Simulation summary

tetragonal SrTiO3(001) in a reconstructed, hydroxylated SrO-terminated form with OH shared between two Sr and lattice OH, after Cl substitution of 5.0 OH nm⁻², A = 1.21 nm² per surface cell; r2SCAN+rVV10 (remark: a rebuilt layer, which a real surface needn't reach; from a provisional projection); mean ICOHP for Cl-Sr pairs where the added Cl binds to 2 Sr: -1.18 eV; ICOBI-derived mean bond order of Cl–Sr bonds formed by added Cl having 2 Sr in the first coordination shell: 0.17